1. SiH2Cl adsorbed on Ni-terminated δ-Ni2Si(100) (axes b < a < c) precovered with 22.9 Ni per nm², 1.05 nm² cell: rev-vdW-DF2 net Bader charge on the adsorbate -0.03 e, work function change on adsorption 0.10 eV, highest harmonic wavenumber of the adsorbate 1504 cm-1
2. Ir(hfac)(CO)2 adsorbed on Ir(211) precovered with 4.4 Al per nm², 1.82 nm² cell, hfac: hexafluoroacetylacetonate: rev-vdW-DF2 (remark: it may split as it lands) net Bader charge on the adsorbate -2.21 e, work function change on adsorption 0.39 eV, highest harmonic wavenumber of the adsorbate 3104 cm-1
3. AlEt3 adsorbed on hydroxylated bixbyite Y2O3(111), with 3.1 bridging OH per nm², non-dissociative adsorption, θ = 0.52 nm⁻²: r²SCAN+rVV10 net Bader charge on the adsorbate -0.03 e, vacuum level shift on adsorption 0.46 eV
4. NH2 adsorbed on Ru(0001) precovered with 1.9 Me-amd per nm², 1.59 nm² cell, Me-amd: N,N'-dimethylacetamidinate: rev-vdW-DF2 net Bader charge on the adsorbate -0.38 e, work function change on adsorption -0.02 eV, highest harmonic wavenumber of the adsorbate 3391 cm-1
5. cyclo-CH$_2$CH$_2$CH$_2$CH$_2$CH$_2$CH$_2$CH$_2$CH adsorbed on Pt(111): rev-vdW-DF2 net Bader charge on the adsorbate 0.14 e, work function change on adsorption (one adsorbate per 1.29 nm²) -0.85 eV, highest harmonic wavenumber of the adsorbate 2969 cm-1
6. SiH2(NEt2)2 adsorbed on bare β-Ga2O3(010), non-dissociative adsorption, θ = 0.49 nm⁻²: r²SCAN+rVV10 (remark: partly dissociated, with a bond stretched by over 18%; the surface is metastable, as it has a lower form; at best metastable, as a reacted form is lower in r2SCAN+rVV10) net Bader charge on the adsorbate 0.54 e, vacuum level shift on adsorption -0.87 eV
7. CH3 adsorbed on Si-terminated NbSi2(10-12) precovered with 6.5 Br per nm², 1.53 nm² cell: rev-vdW-DF2 (remark: the surface itself rearranges) net Bader charge on the adsorbate -0.61 e, work function change on adsorption 0.07 eV, highest harmonic wavenumber of the adsorbate 3064 cm-1
8. SiH$_3$(ads) on TaSi$_2$(10$\bar{1}$2) with Si termination and a precoverage of 11.8 Si/nm², surface cell area 1.53 nm²: rev-vdW-DF2 net Bader charge on the adsorbate 0.16 e, work function change on adsorption -0.23 eV, highest harmonic wavenumber of the adsorbate 2163 cm-1
9. SiH$_3$N(CH$_3$)$_2$* on Co/Si-terminated CoSi(100) precovered with 3.4 CH$_2$CHCH$_2$/nm², surface cell area 1.17 nm²: rev-vdW-DF2 (remark: an adsorbed state may be short-lived; it may split as it lands) net Bader charge on the adsorbate -0.10 e, work function change on adsorption 0.00 eV, highest harmonic wavenumber of the adsorbate 3027 cm-1
10. HBr adsorbed on GaN(10-10), with one OH on each top Ga and one H on each top N, coverage 1.01 per nm², intact: r²SCAN+rVV10 (remark: at best metastable, as a reacted form is lower in r2SCAN+rVV10) net Bader charge on the adsorbate 0.01 e, vacuum level shift on adsorption -0.12 eV
11. trimethylgallium adsorbed on clean GaSb(110), non-dissociative adsorption, θ = 0.63 nm⁻²: r²SCAN+rVV10 (remark: at best metastable, as a reacted form is lower in r2SCAN+rVV10) net Bader charge on the adsorbate -0.11 e, vacuum level shift on adsorption -0.04 eV
12. IrF6 adsorbed on Si-terminated IrSi(011) (axes b < a < c) precovered with 7.6 CH3 per nm², 1.57 nm² cell: rev-vdW-DF2 (remark: the layer rearranges into a higher form than its reference, and a lower one may exist) net Bader charge on the adsorbate -2.07 e, work function change on adsorption 1.33 eV, highest harmonic wavenumber of the adsorbate 611 cm-1
13. Al(C$_2$H$_5$)$_3$* on Al/Sc-terminated Al$_3$Sc(111) precovered with 3.4 N(CH$_3$)$_2$/nm², surface cell area 1.16 nm²: rev-vdW-DF2 net Bader charge on the adsorbate -0.02 e, work function change on adsorption 0.08 eV, highest harmonic wavenumber of the adsorbate 2979 cm-1
14. EtSH adsorbed on bare zinc-blende ZnS(110), non-dissociative adsorption, θ = 0.82 nm⁻²: r²SCAN+rVV10 net Bader charge on the adsorbate 0.12 e, vacuum level shift on adsorption -0.62 eV
15. Rh(PF$_3$) on the Al-precovered (11.9 atoms nm⁻²), Al/Rh-terminated RhAl(110) surface, surface cell area 1.01 nm²: rev-vdW-DF2 net Bader charge on the adsorbate -1.62 e, work function change on adsorption 0.02 eV, highest harmonic wavenumber of the adsorbate 804 cm-1
16. Au(111) with adsorbed MoO$_2$Cl$_2$ and no other surface species or termination layer, non-dissociative adsorption, θ = 0.86 nm⁻²: r²SCAN+rVV10 (remark: the real surface's reconstruction is left out) net Bader charge on the adsorbate -0.08 e, work function change on adsorption -0.04 eV
17. CH$_3$CHOH adsorbed on Mo(110) already carrying 10.7 O adatoms per square nanometre, surface cell area 1.12 nm²: rev-vdW-DF2 (remark: the layer has a lower arrangement that the search missed) net Bader charge on the adsorbate -0.13 e, work function change on adsorption -0.64 eV, highest harmonic wavenumber of the adsorbate 3458 cm-1
18. COOH adsorbed on the Si/Ti-terminated Ti$_5$Si$_3$(0001) surface: rev-vdW-DF2 (remark: the program warned about an electronic state) net Bader charge on the adsorbate -1.50 e, work function change on adsorption (one adsorbate per 1.44 nm²) -0.14 eV, highest harmonic wavenumber of the adsorbate 3639 cm-1
19. SiMe3(NMe2) adsorbed on Ge(110), with one H on each top Ge atom, non-dissociative adsorption, θ = 0.74 nm⁻²: r²SCAN+rVV10 net Bader charge on the adsorbate 0.00 e, vacuum level shift on adsorption -0.17 eV
20. NiCp(NO) adsorbed on Al/Ni-terminated NiAl(110) precovered with 12.8 Al per nm², surface cell area 0.94 nm²: rev-vdW-DF2 (remark: the surface itself rearranges) net Bader charge on the adsorbate -4.11 e, work function change on adsorption 0.03 eV, highest harmonic wavenumber of the adsorbate 3133 cm-1
21. CH$_3$CHOH adsorbed on Rh(111) already carrying 3.0 CH$_2$CHCH$_2$ adsorbates per square nanometre, surface cell area 1.01 nm²: rev-vdW-DF2 net Bader charge on the adsorbate -0.11 e, work function change on adsorption 0.19 eV, highest harmonic wavenumber of the adsorbate 3311 cm-1
22. SiH3CH3 adsorbed on Si-terminated MnP-type RhSi(011) (axes b < a < c) precovered with 4.4 PF3 per nm², surface cell area 1.58 nm²: rev-vdW-DF2 net Bader charge on the adsorbate 0.03 e, work function change on adsorption -0.10 eV, highest harmonic wavenumber of the adsorbate 3031 cm-1
23. c-C(CHC)CHCHCHCH on RuAl(110) with mixed Al/Ru termination: rev-vdW-DF2 net Bader charge on the adsorbate -1.24 e, work function change on adsorption (one adsorbate per 1.01 nm²) -0.59 eV, highest harmonic wavenumber of the adsorbate 3105 cm-1
24. BF$_3$/monolayer WSe$_2$, freestanding, non-dissociative adsorption, θ = 0.66 nm⁻²: r²SCAN+rVV10 net Bader charge on the adsorbate -0.05 e, vacuum level shift on adsorption 0.06 eV